Calculated properties

Crystal	Symmetry	System	Functional	Remark	Result
Ru(0001) (clean surface)	-	reaction Ru(EtCp)2 → C14H17Ru* + H* (by C-H scission; Ru(EtCp)2 = bis(ethylcyclopentadienyl)ruthenium) at a full inhibitor layer of butanal (bound by butanal → C4H7O* + ½ H2; 3.8 per nm²), 1.57 nm² cell, gas at 10 Pa	transition-state theory on rev-vdW-DF2//r²SCAN+rVV10	not checked against measurements; the inhibitors move aside, over an unknown barrier; with estimated vibrations	Arrhenius activation energy at 250 °C, relative to the adsorbed state 1.33 eV; log k (base 10, k in s⁻¹) for the surface reaction from the adsorbed state at 250 °C 0.0; log10 of the rate constant of the reverse reaction in s⁻¹ at 250 °C 8.2; log10 of the probability of reaction per gas-surface collision at 250 °C -12.6
alpha-quartz silicon dioxide	-	Nb at the Si position (Nb_Si), net spin 2 μB at charge -1 and 1 μB at charge -2	DD-r²SCAN	such values missed their lab check	lattice relaxation energy in charge state -1, starting from the relaxed structure of charge state -2 4.09 eV
InGaZnO4 quenched into the amorphous state at 3 K ps⁻¹	-	In atom (with a share of the trapped electrons; neighbours O at 2.17, 2.20 and 2.31 Å; nearest metal In at 3.01 Å; 1.66 Å from the defect) at an O vacancy (charge 0; the missing O was bonded to 3 In; nearest metals In at 1.7 Å, In at 2.1 Å, In at 2.4 Å, Ga at 2.9 Å and Ga at 3.5 Å)	LAK on r²SCAN geometries	such values missed their lab check, which had only other elements; a learned potential made the glass	quadrupole coupling constant C_Q of ¹¹⁵In -421 MHz; asymmetry parameter of the nuclear quadrupole interaction 0.36
H-covered Si(001)-2×1, strained by −3.0% in its plane	-	reaction SiH4(g) + H* → SiH3* + H2(g) (exchange with a surface group; the molecule's Si atom gives one of its own H atoms to the leaving group, and takes the surface's) at a surface Si atom, 2.22 nm² cell	RPBE//r²SCAN+rVV10	not checked against measurements	surface reaction barrier from the adsorbed reactant, E_act 2.26 eV; energy of the transition state above the separated reactants 2.37 eV; reverse reaction barrier relative to the adsorbed product state 2.28 eV; overall kinetic barrier for reaction and desorption (largest cumulative climb between any state and a later one) 2.37 eV
initially bare amorphous Al2O3, after replacing 5.4 O per nm² by 2 Cl each	-	1.11 nm² cell	r²SCAN+rVV10	a rebuilt layer, which a real surface needn't reach; one patch of a glass that a learned potential made	mean Bader charge on the unmodified surface, lifted Al bonded to 4 added Cl 2.58 e; mean Bader charge after the modification, lifted surface Al bonded to 4 Cl of the added atoms 2.47 e
loss of one Cl atom from adsorbed MoO2Cl2 to the Mo(110) surface, leaving MoO2Cl* and Cl*, at a NH precoverage of 7.1 per nm²	-	1.12 nm² cell	RPBE//rev-vdW-DF2	the layer rearranges into a higher form than its reference, and a lower one may exist; an adsorbed state may be short-lived; it may split as it lands; the layer has a lower arrangement that the search missed; the search may have missed a lower arrangement of the layer	E_TS − E_IS, with the adsorbed reactant as initial state 0.18 eV
wurtzite GaN	P63mc	interstitial Rh, net spin 1 μB at charge +2 and 2 μB at charge +1	DD-r²SCAN	such values missed their lab check	vertical emission energy for radiative electron capture at charge state +2 1.26 eV; vertical electron photoionization energy of the defect in charge state +1 2.95 eV; vertical optical emission energy, defect to valence band, charge +1 before capture 0.74 eV; E_opt (vertical), hole photoionization to the valence band from charge +2 2.43 eV
ferroelectric orthorhombic hafnium dioxide	-	Si at the Hf position (Si_Hf), charge -1, spin 1/2, about C1 symmetry, nucleus: O with 3 Hf at 2.08 to 2.14 Å, 2.6 Å from the atom with the most spin	r²SCAN on HSE06 geometries	the electron may be partly the host's own; in a test radical the isotropic part was over 25% off the all-electron value	¹⁷O isotropic hyperfine coupling constant -52.5 MHz; anisotropic ¹⁷O hyperfine coupling constant b (A∥ = a + 2b) -4.96 MHz